Calculated properties

crystal; system; functional; density of states within about 0.2 eV of the Fermi level [states/eV per atom]
Zr3RhCo2Ga3; (10-10) film, about 12 Å thick (on the ordered crystal's own axes), with Ni for the outermost Co; optB88-vdW; 0.776